Calculated properties

Compound	Symmetry	System	Functional	Remark	Result
YSc2N3	Cmcm, orthorhombic	-	DFT (r2SCAN)	-	lowest ω_opt(Γ) (< 0 if imaginary) 105.9 cm⁻¹
aluminum tantalate	C2/m, monoclinic	strained +4.5% in shear between [010] and [001]	DFT (PBE)	-	average nearest-neighbor distance ⟨dNN⟩ 1.884 Å; shortest Al–X distance (X in the first shell) 1.842 Å; maximum first-shell Al–neighbour separation r_max 2.006 Å
Ti2CN	P4/mmm	-	DFT (r2SCAN)	-	volume 10 Å³/atom
B2 YRh	-	-	DFT (PBE)	without LO-TO splitting	highest Γ-point phonon frequency 138 cm⁻¹